| formula | system | functional | remark | result |
|---|---|---|---|---|
| clean W(100) | one impact of a neutral 8 eV He atom, incident along the normal, on a line that passes 1.08 Å from W at the top and 1.44 Å from W 1.5 Å below the top, slab at 0 K, at the moment of the greatest force on the projectile | r2SCAN molecular dynamics | one trajectory, not a mean | total force on the impinging particle 16.5 eV/Å; distance from the impinging particle to its closest tungsten neighbor 1.40 Å; signed depth of the projectile from the uppermost host atom (positive downward) -0.76 Å; projectile kinetic energy Ek 3.47 eV |
| (0001)-oriented graphite | one impact of a neutral 5 eV Ar atom, incident axis tilted 45° from the surface normal, two top-layer C atoms 1.26 and 0.43 Å off axis, slab T = 0 K, at the time step of largest force on the projectile | r2SCAN molecular dynamics | one trajectory, not a mean | total force on the impinging particle 5.2 eV/Å; distance from the impinging particle to its closest carbon neighbor 2.31 Å; signed depth of the projectile from the uppermost host atom (positive downward) -2.10 Å |
| Br-Si(100)(2×1) with one Si-Br bond on each dimer atom | one impact of a neutral 50 eV Ar atom, incident along the normal, aimed at a point 0.1 Å from the highest atom, which is Br, on a line that passes 0.10 Å from Br 2.1 Å above the top and 0.70 Å from Si at the top, slab at 0 K, at the moment of the greatest force on the projectile | r2SCAN molecular dynamics | one trajectory, not a mean | total force on the impinging particle 120.6 eV/Å; distance from the impinging particle to its closest bromine neighbor 1.35 Å; signed depth of the projectile from the uppermost host atom (positive downward) -3.32 Å; projectile kinetic energy Ek 6.62 eV |
| HfO₂(1̄11) (monoclinic, clean surface) | one impact of a neutral 75 eV Ar atom, incident along the normal, aimed at a point 0.1 Å from the highest Hf atom, on a line that passes 1.69 Å from O at the top and 0.10 Å from Hf 0.9 Å below the top, slab at 0 K, at the moment of the greatest force on the projectile | r2SCAN molecular dynamics | the pseudopotentials make the closest collision's repulsion too high; one trajectory, not a mean | total force on the impinging particle 224.3 eV/Å; distance from the impinging particle to its closest hafnium neighbor 1.26 Å; signed depth of the projectile from the uppermost host atom (positive downward) -0.30 Å; projectile kinetic energy Ek 2.62 eV |
| clean Mo(110) | one impact of a neutral 5 eV Cl atom, at normal incidence, aiming point 0.1 Å from the highest Mo atom, line of incidence 0.10 Å from surface Mo and 1.47 Å from Mo at a depth of 2.1 Å, substrate at 0 K, when the force on the projectile peaks | r2SCAN molecular dynamics | one trajectory, not a mean | total force on the impinging particle 33.3 eV/Å; distance from the impinging particle to its closest molybdenum neighbor 1.68 Å; signed depth of the projectile from the uppermost host atom (positive downward) -1.68 Å; projectile kinetic energy Ek 0.72 eV |
| clean Si₀.₅Ge₀.₅(100) with the p(2×2) buckled-dimer reconstruction | one impact of a neutral 25 eV Ar atom, incident along the normal, aimed at a point 0.1 Å from the middle of the widest gap between the top atoms, on a line that passes 0.51 Å from Ge 2.9 Å below the top and 1.52 Å from Ge 4.3 Å below the top, slab at 0 K, at the moment of the greatest force on the projectile | r2SCAN molecular dynamics | one trajectory, not a mean | total force on the impinging particle 31.2 eV/Å; distance from the impinging particle to its closest germanium neighbor 1.64 Å; signed depth of the projectile from the uppermost host atom (positive downward) 1.58 Å; projectile kinetic energy Ek 5.19 eV |
| rearranged amorphous Si₃N₄ with NH₂ and NH groups | one impact of a neutral 25 eV Ar atom, incident along the normal, on a line that passes 1.32 Å from N 3.1 Å below the top and 1.86 Å from N 2.8 Å below the top, slab at 0 K, at the moment of the greatest force on the projectile | r2SCAN molecular dynamics | one trajectory, not a mean; a learned potential made the glass | total force on the impinging particle 32.8 eV/Å; distance from the impinging particle to its closest silicon neighbor 1.62 Å; signed depth of the projectile from the uppermost host atom (positive downward) 2.41 Å; projectile kinetic energy Ek 5.04 eV |